Simulation summary

When Mn6LuSe8 [Fm-3m, no. 225] (+1% uniaxial strain along [111]) is calculated with r2SCAN (remark: not the ground state), the near-Fermi-level density of states (DOS, window half-width ≈ 0.4 eV) is 0.232 states/eV per atom, the spin polarization P close to the Fermi level is 37.63 %, the highest spin magnetic moment among all atomic sites is 4.475 μ_B, the elastic strain energy is 0.183 meV atom⁻¹ and the stress along the uniaxial loading direction (positive for tension) is 0.193 GPa.
When GaTlCr4 [P4/nmm, no. 129] is calculated with r2SCAN+rVV10 (remark: doubtful: the cells may be in different spin or electronic states, so their differences needn't come from the stated change), the near-Fermi-level density of states (DOS, window half-width ≈ 0.4 eV) is 0.538 states/eV per atom.
When Sn3SSe3Te2 [P3m1, no. 156] (P3m1 order with 0% unlike pairs) is calculated with rev-vdW-DF2, the near-Fermi-level density of states (DOS, window half-width ≈ 0.4 eV) is 0.365 states/eV per atom and the E_rel (reference: P3m1 ordering, 25% unlike pairs) is 0.055 meV atom⁻¹.
When PdGe2 [Cmce, no. 64] (on the lattice of CoGe2) is calculated with r2SCAN, the near-Fermi-level density of states (DOS, window half-width ≈ 0.4 eV) is 0.288 states/eV per atom.
When InB6N4As3 [Imm2, no. 44] (-1.6% biaxial strain in the (010) plane) is calculated with GFN1-xTB (tight binding), the near-Fermi-level density of states (DOS, window half-width ≈ 0.4 eV) is 0.069 states/eV per atom.
When In2CuS4 [P63mc, no. 186] is calculated with vdW-DF, the near-Fermi-level density of states (DOS, window half-width ≈ 0.4 eV) is 0.539 states/eV per atom and the highest spin magnetic moment among all atomic sites is 0.000 μ_B.
We ran r2SCAN on Sn2Cu4Sr [I4/mcm, no. 140] (-1.2% biaxial strain in the (001) plane) and found that its near-Fermi-level density of states (DOS, window half-width ≈ 0.4 eV) is 0.266 states/eV per atom, its elastic strain energy is 1.975 meV atom⁻¹ and its average in-plane stress (tensile positive) is -1.574 GPa.
We ran WC on Al12NiCo [P-1, no. 2] (+2.4% uniaxial strain along [001]) and found that its near-Fermi-level density of states (DOS, window half-width ≈ 0.4 eV) is 0.400 states/eV per atom.
We ran r2SCAN-L on CrTa2Ba3O9 [P-3m1, no. 164] (+1% uniaxial strain along [0001]) and found that its near-Fermi-level density of states (DOS, window half-width ≈ 0.4 eV) is 0.151 states/eV per atom, its spin polarization P close to the Fermi level is -69.54 % and its highest spin magnetic moment among all atomic sites is 2.364 μ_B.
When Al4PtNiCo4Ir2Ti4 [I-42m, no. 121] (+1% uniaxial strain along [001]) is calculated with PBEsol, the near-Fermi-level density of states (DOS, window half-width ≈ 0.4 eV) is 0.647 states/eV per atom, the spin polarization P close to the Fermi level is 13.47 %, the highest spin magnetic moment among all atomic sites is 0.749 μ_B, the elastic strain energy is 0.265 meV atom⁻¹ and the stress along the uniaxial loading direction (positive for tension) is 0.373 GPa.
When HfZr2NbS8 [I4/mmm] is calculated with r2SCAN, the near-Fermi-level density of states (DOS, window half-width ≈ 0.4 eV) is 0.482 states/eV per atom.
We ran HLE17 on Sn3Cu7Ni2 [Imm2, no. 44] and found that its near-Fermi-level density of states (DOS, window half-width ≈ 0.4 eV) is 0.317 states/eV per atom.
We ran r2SCAN-L on NbS2 [P63/mmc, no. 194] and found that its near-Fermi-level density of states (DOS, window half-width ≈ 0.4 eV) is 0.605 states/eV per atom.
When Ti2Zr2Si3GeTe4 [Fmm2, no. 42] is calculated with r2SCAN (remark: doubtful), the near-Fermi-level density of states (DOS, window half-width ≈ 0.4 eV) is 0.214 states/eV per atom.
When CaRuPb2O6 [R3] (R3 order with 43% unlike pairs) is calculated with r2SCAN, the near-Fermi-level density of states (DOS, window half-width ≈ 0.4 eV) is 0.174 states/eV per atom, the spin polarization P close to the Fermi level is 57.45 %, the highest spin magnetic moment among all atomic sites is 1.459 μ_B and the E_rel (reference: R-3 ordering, 57% unlike pairs) is 32.93 meV atom⁻¹.
We ran PBEsol on CrMo2WC4 [Cm, no. 8] and found that its near-Fermi-level density of states (DOS, window half-width ≈ 0.4 eV) is 0.255 states/eV per atom and its relative energy vs. Amm2 ordering is -1.882 meV atom⁻¹.